Simulation summary

Formula & Space group & System & Functional & Remark & Magnetic moment [μ_B/atom] \\
\hline
Fe$_{2}$NiGa(110) slab & F-43m & film thickness 6.0 Å & r2SCAN meta-GGA & - & 1.50 \\
Fe$_{3}$W & Pm-3m & - & r2SCAN meta-GGA & - & 0.98 \\
VCr$_{4}$Al(101) slab & P4/mmm & film thickness 10.9 Å & r2SCAN meta-GGA & doubtful & 0.40 \\
Co$_{2}$AlSi(110) slab & P4/mmm & film thickness 3.8 Å & SCAN+rVV10 & doubtful & 0.54 \\
Mo$_{4}$AlS$_{8}$(001) slab & I-4m2 & film thickness 4.8 Å & DFT (PBEsol) & - & 0.00 \\
OsAl & - & thin (110)-oriented layer, ≈11 Å thick, Os → Fe substitution at the outermost Os sites & r2SCAN meta-GGA & - & 0.53 \\
VAlO$_{3}$(100) slab & P2$_{1}$/m & film thickness 9.8 Å & DFT (PBEsol) & not the ground state & 0.40 \\
Rh$_{2}$Ni & Pmmn & - & HSE06 hybrid DFT & - & 0.64 \\
Co2NiB & I-4 & (100) surface, 8.4 Å film & HISS & - & 1.04 \\
Y$_{2}$FeC$_{2}$(001) slab & C2/m & film thickness 11.3 Å & r²SCAN+rVV10 & - & 0.16 \\
Ti$_{4}$TaCo$_{5}$(101) slab & P4/mmm & film thickness 11.4 Å & r2SCAN meta-GGA & - & 0.54 \\
Ir3RhCo4 & R3m & (11-20) surface, 5.3 Å film & DFT (PBEsol) & - & 0.94 \\
PtNi$_{5}$(110) slab & P4/mmm & film thickness 5.5 Å & optPBE-vdW & - & 0.61 \\
FeCo$_{2}$Ni(11-20) slab & R3m & film thickness 3.7 Å & HSE06 hybrid DFT & doubtful: the run may have ended in a false, metastable or unconverged electronic or spin state & 2.00 \\
Fe$_{2}$Ga$_{2}$S$_{5}$ & P-3m1 & isolated sheet, 1L & HSE06 hybrid DFT & not the ground state & 0.89 \\
Mg2Ga2AlVS6Se2 & Cm & - & r2SCAN meta-GGA & - & 0.14 \\
PtNi3 & R-3m & (10-10) surface, 4.5 Å film & BEEF-vdW & - & 0.65 \\
MgV$_{2}$O$_{5}$ & Cmcm & - & HSE06 hybrid DFT & - & 0.25 \\
TaCo$_{2}$ & Fd-3m & - & OFR2 & - & 0.22 \\
Sc$_{8}$MnFeAl$_{6}$ & I4/mmm & - & r2SCAN meta-GGA & - & 0.26 \\
TlCrOsO6 & P312 & - & HSE06 hybrid DFT & - & 0.33 \\
Zr$_{2}$FePd(110) slab & P4/mmm & film thickness 9.0 Å & r2SCAN meta-GGA & - & 0.15 \\
Rb$_{2}$VF$_{2}$Br$_{4}$(100) slab & I4/mmm & film thickness 11.2 Å & DFT (PBEsol) & - & 0.11 \\
Co$_{3}$NiCu$_{3}$(11-20) slab & R3m & film thickness 4.9 Å & r2SCAN meta-GGA & - & 0.94 \\